compound; symmetry; case; functional; remark; result
Al; Fm-3m; in compression along [111], other stresses relaxed; DFT-r2SCAN; -; "lateral strain in the [11̄0] direction at 0.8% axial compression 0.2 %; lateral strain in the [11̄0] direction at 2% axial compression 0.6 %; lateral strain in the [11̄0] direction at 4% axial compression 1.3 %; lateral strain in the [11̄0] direction at 6% axial compression 2.2 %; lateral strain in the [11̄0] direction at 8% axial compression 3.1 %; lateral strain in the [11̄0] direction at 10% axial compression 4.2 %"
TaN (tantalum mononitride); P6̄m2, no. 187; WC structure, under uniaxial tensile stress along [0001]; DFT-r2SCAN; past the first instability in r2SCAN; "lateral strain ε_lat normal to the plane containing the load axis and [21̄1̄0] at 32.5% longitudinal tensile strain -1.8 %; lateral strain ε_lat normal to the plane containing the load axis and [21̄1̄0] at 35% longitudinal tensile strain -1.8 %; lateral strain ε_lat normal to the plane containing the load axis and [21̄1̄0] at 37.5% longitudinal tensile strain -2.0 %"
GaAs (gallium(III) arsenide); F4̄3m, no. 216; compression ∥ [110], all other σij = 0; DFT-r2SCAN; past the first instability in r2SCAN; "lateral strain in the [001] direction at 16% axial compression 5.9 %; lateral strain in the [001] direction at 16.6% axial compression 5.9 %; lateral strain in the [001] direction at 18% axial compression 5.8 %"
BN (boron nitride); F4̄3m, no. 216; stretched along [110], otherwise unconstrained; DFT-r2SCAN; -; "lateral strain ε_lat normal to the plane containing the load axis and [001] at 1% longitudinal tensile strain 0.0 %; lateral strain ε_lat normal to the plane containing the load axis and [001] at 2.5% longitudinal tensile strain 0.0 %; lateral strain ε_lat normal to the plane containing the load axis and [001] at 5% longitudinal tensile strain 0.0 %; lateral strain ε_lat normal to the plane containing the load axis and [001] at 7.5% longitudinal tensile strain -0.1 %; lateral strain ε_lat normal to the plane containing the load axis and [001] at 10% longitudinal tensile strain -0.1 %; lateral strain ε_lat normal to the plane containing the load axis and [001] at 12.5% longitudinal tensile strain -0.2 %"
CoSi₂ (cobalt disilicide); Fm3̄m, no. 225; cubic fluorite, compressed along [100] with the remaining strain components free to relax; DFT-r2SCAN; past the first instability in r2SCAN; "lateral strain in the [010] direction at 14% axial compression 5.4 %; lateral strain in the [010] direction at 16% axial compression 6.3 %; lateral strain in the [010] direction at 18% axial compression 7.1 %; lateral strain in the [010] direction at 20% axial compression 8.0 %; lateral strain in the [010] direction at 22% axial compression 8.9 %; lateral strain in the [010] direction at 24% axial compression 10.0 %"
Ta (tantalum metal); Im3̄m, no. 229; stretched along [221], otherwise unconstrained; DFT-r2SCAN; -; "lateral strain ε_lat normal to the plane containing the load axis and [11̄0] at 15% longitudinal tensile strain -6.0 %; lateral strain ε_lat normal to the plane containing the load axis and [11̄0] at 17.5% longitudinal tensile strain -6.8 %; lateral strain ε_lat normal to the plane containing the load axis and [11̄0] at 20% longitudinal tensile strain -7.7 %"
W (tungsten); Im3̄m, no. 229; compression ∥ [111], all other σij = 0; DFT-r2SCAN; past the first instability in r2SCAN; lateral strain in the [11̄0] direction at 30% axial compression 12.7 %
Mo (molybdenum); Im3̄m, no. 229; stretched along [100], otherwise unconstrained; DFT-r2SCAN; -; lateral strain in the [010] direction at 15% elongation -4.2 %
TiSi₂ (titanium disilicide); Fddd, no. 70; C54 crystal, b axis shortest and c longest, stretched parallel to [110], all but the axial stress relaxed; DFT-r2SCAN; -; "lateral strain in the [001] direction at 14% elongation -1.1 %; lateral strain in the [001] direction at 14.6% elongation -1.0 %; lateral strain in the [001] direction at 15% elongation -1.0 %; lateral strain in the [001] direction at 15.3% elongation -1.0 %; lateral strain in the [001] direction at 15.6% elongation -0.8 %; lateral strain in the [001] direction at 16.2% elongation -0.7 %"
Rh; Fm-3m; under a constant hydrostatic tension of 2 GPa, in tension along [100], other stresses relaxed, stress and strain counted from the hydrostatic state; DFT-r2SCAN; "run without spin, though a magnetic state lies lower at the highest stress; past the first instability in r2SCAN"; "lateral strain ε_lat normal to the plane containing the load axis and [010] at 27.5% longitudinal tensile strain -5.8 %; lateral strain ε_lat normal to the plane containing the load axis and [010] at 30% longitudinal tensile strain -6.2 %; lateral strain ε_lat normal to the plane containing the load axis and [010] at 32.5% longitudinal tensile strain -6.5 %; lateral strain ε_lat normal to the plane containing the load axis and [010] at 35% longitudinal tensile strain -6.7 %"
Al3Sc; Pm-3m; L12 structure, in tension along [100], other stresses relaxed; DFT-r2SCAN; past the first instability in r2SCAN; "lateral strain ε_lat normal to the plane containing the load axis and [010] at 30% longitudinal tensile strain -3.3 %; lateral strain ε_lat normal to the plane containing the load axis and [010] at 32.5% longitudinal tensile strain -3.5 %; lateral strain ε_lat normal to the plane containing the load axis and [010] at 35% longitudinal tensile strain -3.8 %"
AlN (aluminum nitride); P6₃mc, no. 186; ordered B-for-Al substitution (1 per 4 Al sites), wurtzite phase, neutral Al₃BN₄ cell with P3m1 symmetry, B ordered in complete (0001) layers, under uniaxial tensile stress along [0001]; DFT-r2SCAN; -; "lateral strain in the [21̄1̄0] direction at 1% elongation -0.2 %; lateral strain in the [21̄1̄0] direction at 2.5% elongation -0.4 %; lateral strain in the [21̄1̄0] direction at 5% elongation -0.8 %; lateral strain in the [21̄1̄0] direction at 7.5% elongation -1.0 %; lateral strain in the [21̄1̄0] direction at 10% elongation -1.2 %; lateral strain in the [21̄1̄0] direction at 12.5% elongation -1.3 %"
Cu (copper); Fm3̄m, no. 225; tensile axis [111], superimposed isotropic tension held at 2 GPa, remaining stresses relaxed, with the hydrostatically expanded crystal as the stress and strain reference; DFT-r2SCAN; past the first instability in r2SCAN; "lateral strain in the [11̄0] direction at 12.5% elongation -2.1 %; lateral strain in the [11̄0] direction at 15% elongation -2.3 %; lateral strain in the [11̄0] direction at 15.6% elongation -2.4 %; lateral strain in the [11̄0] direction at 16.2% elongation -2.5 %; lateral strain in the [11̄0] direction at 17.5% elongation -2.6 %; lateral strain in the [11̄0] direction at 20% elongation -2.8 %"
PtAl2; Fm-3m; fluorite-type structure, in tension along [110], other stresses relaxed; DFT-r2SCAN; "past the peak, where the crystal may have given way; past the first instability in r2SCAN"; lateral strain in the [001] direction at 22.5% elongation 13.2 %
WC (tungsten carbide); P6̄m2, no. 187; WC structure, under uniaxial tensile stress along [101̄0]; DFT-r2SCAN; -; "lateral strain ε_lat normal to the plane containing the load axis and [1̄21̄0] at 1% longitudinal tensile strain -0.1 %; lateral strain ε_lat normal to the plane containing the load axis and [1̄21̄0] at 2.5% longitudinal tensile strain -0.3 %; lateral strain ε_lat normal to the plane containing the load axis and [1̄21̄0] at 5% longitudinal tensile strain -0.6 %; lateral strain ε_lat normal to the plane containing the load axis and [1̄21̄0] at 7.5% longitudinal tensile strain -0.9 %; lateral strain ε_lat normal to the plane containing the load axis and [1̄21̄0] at 10% longitudinal tensile strain -1.2 %; lateral strain ε_lat normal to the plane containing the load axis and [1̄21̄0] at 12.5% longitudinal tensile strain -1.5 %"
CaF₂ (calcium fluoride); Fm3̄m, no. 225; CaF2 prototype, tensile axis ∥ [100], all other σij = 0; DFT-r2SCAN; past the first instability in r2SCAN; "lateral strain ε_lat normal to the plane containing the load axis and [010] at 57.5% longitudinal tensile strain 2.2 %; lateral strain ε_lat normal to the plane containing the load axis and [010] at 60% longitudinal tensile strain 2.9 %"
Si₃N₄ (silicon nitride); P6₃/m, no. 176; β-Si₃N₄-type lattice, compressed along [21̄1̄0], other strains unconstrained; DFT-r2SCAN; the structure may change to another form before the highest stress; "lateral strain in the [0001] direction at 16% axial compression 3.4 %; lateral strain in the [0001] direction at 16.2% axial compression 3.4 %; lateral strain in the [0001] direction at 16.5% axial compression 3.5 %; lateral strain in the [0001] direction at 17% axial compression 3.7 %; lateral strain in the [0001] direction at 17.5% axial compression 3.9 %; lateral strain in the [0001] direction at 18% axial compression 4.1 %"
Si; Fd-3m; in compression along [111], other stresses relaxed; DFT-r2SCAN; -; "transverse strain ε⊥ orthogonal to [11̄0] and the load under an applied compressive strain of 12% 2.5 %; transverse strain ε⊥ orthogonal to [11̄0] and the load under an applied compressive strain of 14% 2.9 %; transverse strain ε⊥ orthogonal to [11̄0] and the load under an applied compressive strain of 16% 3.4 %; transverse strain ε⊥ orthogonal to [11̄0] and the load under an applied compressive strain of 18% 3.8 %; transverse strain ε⊥ orthogonal to [11̄0] and the load under an applied compressive strain of 19.4% 4.2 %; transverse strain ε⊥ orthogonal to [11̄0] and the load under an applied compressive strain of 20% 4.4 %"
CoAl; Pm-3m; in tension along [111], other stresses relaxed; DFT-r2SCAN; run without spin, though a magnetic state lies lower at the highest stress; "lateral strain ε_lat normal to the plane containing the load axis and [11̄0] at 30% longitudinal tensile strain -5.3 %; lateral strain ε_lat normal to the plane containing the load axis and [11̄0] at 32.5% longitudinal tensile strain -5.7 %"
NiAl (nickel monoaluminide); Pm3̄m, no. 221; tensile axis [111], superimposed isotropic tension held at 2 GPa, remaining stresses relaxed, with the hydrostatically expanded crystal as the stress and strain reference; DFT-r2SCAN; past the first instability in r2SCAN; "lateral strain ε_lat normal to the plane containing the load axis and [11̄0] at 12.5% longitudinal tensile strain -2.3 %; lateral strain ε_lat normal to the plane containing the load axis and [11̄0] at 15% longitudinal tensile strain -2.8 %; lateral strain ε_lat normal to the plane containing the load axis and [11̄0] at 17.5% longitudinal tensile strain -3.3 %; lateral strain ε_lat normal to the plane containing the load axis and [11̄0] at 20% longitudinal tensile strain -3.8 %; lateral strain ε_lat normal to the plane containing the load axis and [11̄0] at 22.5% longitudinal tensile strain -4.2 %; lateral strain ε_lat normal to the plane containing the load axis and [11̄0] at 25% longitudinal tensile strain -4.7 %"
RuAl (ruthenium aluminide); Pm3̄m, no. 221; stretched along [110], otherwise unconstrained; DFT-r2SCAN; run without spin, though a magnetic state lies lower at the highest stress; lateral strain ε_lat normal to the plane containing the load axis and [001] at 15% longitudinal tensile strain -2.2 %
GaN; P63mc; wurtzite structure, in tension along [2-1-13], other stresses relaxed; DFT-r2SCAN; -; "lateral strain ε_lat normal to the plane containing the load axis and [011̄0] at 1% longitudinal tensile strain -0.3 %; lateral strain ε_lat normal to the plane containing the load axis and [011̄0] at 2.5% longitudinal tensile strain -0.9 %; lateral strain ε_lat normal to the plane containing the load axis and [011̄0] at 5% longitudinal tensile strain -1.7 %; lateral strain ε_lat normal to the plane containing the load axis and [011̄0] at 7.5% longitudinal tensile strain -2.6 %; lateral strain ε_lat normal to the plane containing the load axis and [011̄0] at 10% longitudinal tensile strain -3.5 %; lateral strain ε_lat normal to the plane containing the load axis and [011̄0] at 12.5% longitudinal tensile strain -4.4 %"
Ru (ruthenium metal); P6₃/mmc, no. 194; compression ∥ [21̄1̄0], all other σij = 0; DFT-r2SCAN; -; transverse strain ε⊥ orthogonal to [0001] and the load under an applied compressive strain of 12% 3.9 %
Ge (germanium); Fd3̄m, no. 227; relaxed [100] tensile loading at a fixed hydrostatic pressure of 8 GPa, with the pressurized crystal as the stress and strain reference; DFT-r2SCAN; -; "lateral strain in the [010] direction at 1% elongation -0.3 %; lateral strain in the [010] direction at 2.5% elongation -0.8 %; lateral strain in the [010] direction at 5% elongation -1.5 %; lateral strain in the [010] direction at 7.5% elongation -2.1 %; lateral strain in the [010] direction at 10% elongation -2.7 %; lateral strain in the [010] direction at 12.5% elongation -3.2 %"
MoSi2; I4/mmm; C11b structure, under a constant hydrostatic pressure of 4 GPa, in tension along [001], other stresses relaxed, stress and strain counted from the hydrostatic state; DFT-r2SCAN; past the first instability in r2SCAN; "lateral strain in the [100] direction at 12.5% elongation -2.1 %; lateral strain in the [100] direction at 15% elongation -2.5 %; lateral strain in the [100] direction at 17.5% elongation -2.8 %; lateral strain in the [100] direction at 20% elongation -3.1 %; lateral strain in the [100] direction at 22.5% elongation -3.4 %"
TaAl₃ (tantalum trialuminide); I4/mmm, no. 139; D022 structure, in tension along [001], other stresses relaxed; DFT-r2SCAN; -; lateral strain in the [100] direction at 15% elongation -1.3 %
TiN (titanium mononitride); Fm3̄m, no. 225; stretched along [110], otherwise unconstrained; DFT-r2SCAN; past the first instability in r2SCAN; "lateral strain ε_lat normal to the plane containing the load axis and [001] at 30% longitudinal tensile strain -4.6 %; lateral strain ε_lat normal to the plane containing the load axis and [001] at 32.5% longitudinal tensile strain -4.6 %; lateral strain ε_lat normal to the plane containing the load axis and [001] at 35% longitudinal tensile strain -4.5 %; lateral strain ε_lat normal to the plane containing the load axis and [001] at 37.5% longitudinal tensile strain -4.3 %; lateral strain ε_lat normal to the plane containing the load axis and [001] at 40% longitudinal tensile strain -4.1 %; lateral strain ε_lat normal to the plane containing the load axis and [001] at 42.5% longitudinal tensile strain -3.9 %"
C (carbon); Fd3̄m, no. 227; compression ∥ [110], all other σij = 0; DFT-r2SCAN; -; "lateral strain in the [001] direction at 12% axial compression 1.5 %; lateral strain in the [001] direction at 14% axial compression 1.7 %; lateral strain in the [001] direction at 16% axial compression 2.0 %; lateral strain in the [001] direction at 18% axial compression 2.2 %; lateral strain in the [001] direction at 20% axial compression 2.6 %; lateral strain in the [001] direction at 22% axial compression 2.7 %"
InP; F-43m; under a constant hydrostatic pressure of 8 GPa, in tension along [100], other stresses relaxed, stress and strain counted from the hydrostatic state; DFT-r2SCAN; past the first instability in r2SCAN; "lateral strain in the [010] direction at 20% elongation -6.6 %; lateral strain in the [010] direction at 22.5% elongation -7.1 %; lateral strain in the [010] direction at 25% elongation -7.7 %; lateral strain in the [010] direction at 27.5% elongation -8.3 %; lateral strain in the [010] direction at 30% elongation -9.1 %; lateral strain in the [010] direction at 32.5% elongation -10.1 %"
SrTiO3; Pm-3m; cubic perovskite structure, in tension along [111], other stresses relaxed; DFT-r2SCAN; "in r2SCAN the structure is unstable, or nearly so, even before it's strained; run without spin, though a magnetic state lies lower at the highest stress"; "lateral strain ε_lat normal to the plane containing the load axis and [11̄0] at 45% longitudinal tensile strain -5.3 %; lateral strain ε_lat normal to the plane containing the load axis and [11̄0] at 47.5% longitudinal tensile strain -5.4 %; lateral strain ε_lat normal to the plane containing the load axis and [11̄0] at 50% longitudinal tensile strain -5.6 %; lateral strain ε_lat normal to the plane containing the load axis and [11̄0] at 52.5% longitudinal tensile strain -5.8 %; lateral strain ε_lat normal to the plane containing the load axis and [11̄0] at 55% longitudinal tensile strain -6.0 %"
Fe (iron); Im3̄m, no. 229; stretched along [100], otherwise unconstrained; DFT-PBEsol; -; "lateral strain in the [010] direction at 1% elongation -0.4 %; lateral strain in the [010] direction at 2.5% elongation -0.9 %; lateral strain in the [010] direction at 5% elongation -1.7 %; lateral strain in the [010] direction at 7.5% elongation -2.5 %; lateral strain in the [010] direction at 10% elongation -3.3 %; lateral strain in the [010] direction at 12.5% elongation -4.1 %"
Pd; Fm-3m; in tension along [110], other stresses relaxed; DFT-r2SCAN; "a lower, probably false magnetic state was set aside; run without spin, though a magnetic state lies lower at the highest stress"; "lateral strain ε_lat normal to the plane containing the load axis and [001] at 8.1% longitudinal tensile strain 1.5 %; lateral strain ε_lat normal to the plane containing the load axis and [001] at 8.8% longitudinal tensile strain 1.6 %; lateral strain ε_lat normal to the plane containing the load axis and [001] at 9.4% longitudinal tensile strain 1.6 %; lateral strain ε_lat normal to the plane containing the load axis and [001] at 10% longitudinal tensile strain 1.7 %; lateral strain ε_lat normal to the plane containing the load axis and [001] at 10.6% longitudinal tensile strain 1.8 %; lateral strain ε_lat normal to the plane containing the load axis and [001] at 11.2% longitudinal tensile strain 1.9 %"